| crystal | symmetry | theory | result |
|---|---|---|---|
| ZrNiCuAl | F-43m, cubic | PBEsol | mean atomic volume 14.3 Å³ per atom |
| ZrCu<sub>2</sub>Ga | P6<sub>3</sub>/mmc, hexagonal | r²SCAN+SOC | DOS near E<sub>F</sub> (about ±0.2 eV) 0.420 states/eV per atom |